- half-Heusler PtTiGe (F-43m, cubic), (110) facet, 6.4 Å thick film: PBE surface energy 1.90 J/m2
- Nb3Te4 (P63/m), (0001) surface, 7.3 Å film: optB88-vdW (remark: doubtful: it includes the strain energy of another functional's geometry) surface energy 0.92 J/m2
- TiWO4 (Pmma, orthorhombic), (100) facet, 5.9 Å thick film: LDA (remark: doubtful: it includes the strain energy of another functional's geometry) surface energy 1.29 J/m2
- beta-gallium oxide (C2/m, monoclinic), (100) facet, 6.0 Å thick film: PBE (remark: doubtful: it includes the strain energy of another functional's geometry) surface energy 0.36 J/m2
- wurtzite ZnSe (P63mc), (10-10) surface, 13.8 Å film: PBE (remark: doubtful: it includes the strain energy of another functional's geometry) surface energy 0.34 J/m2 [measured: ZnSe (F-43m): surface energy 0.6 J/m² ((110) face, fracture energy, fracture experiments)]
- fcc titanium, (001) facet, 6.2 Å thick film: r²SCAN surface energy 1.78 J/m2 [measured: Ti (phase not stated): mean surface energy 1.69 J/m² (at melting point)]
- Ni3Pd2 (Immm, orthorhombic), (001) facet, 13.5 Å thick film: PBE surface energy 1.55 J/m2
- CuAl2 (P-3m1, trigonal), (10-10) facet, 12.3 Å thick film: EAM (force field) surface energy 1.28 J/m2
- MnP-type SnPd, (001) facet, 12.6 Å thick film: PBEsol surface energy 1.18 J/m2
- Cu3Pt (P2/m, monoclinic), (100) facet, 12.6 Å thick film: LDA surface energy 2.35 J/m2
- β-bismuth trifluoride, (001) facet, 7.6 Å thick film: PET-MAD-S 1.6 (machine-learned potential) surface energy 0.51 J/m2
- zinc-blende aluminum arsenide (F-43m, cubic), (110) facet, 22.3 Å thick film: LAK (remark: doubtful: it includes the strain energy of another functional's geometry) surface energy 0.89 J/m2
- wurtzite gallium antimonide, (10-10) facet, 11.2 Å thick film: PBE+D3(BJ) (remark: doubtful: it includes the strain energy of another functional's geometry) surface energy 0.61 J/m2
- GaIn2SbAs2 (P3m1, trigonal), (11-20) facet, 6.5 Å thick film: PW91 (remark: doubtful: it includes the strain energy of another functional's geometry) surface energy 0.40 J/m2
- Na2S (sodium sulfide) (Pnma, orthorhombic), (001) facet, 12.5 Å thick film: PBEsol surface energy 0.41 J/m2
- GaAl4As5 (Cm), (010) surface, 8.0 Å film: r2SCAN+D4 (remark: doubtful: it includes the strain energy of another functional's geometry) surface energy 0.93 J/m2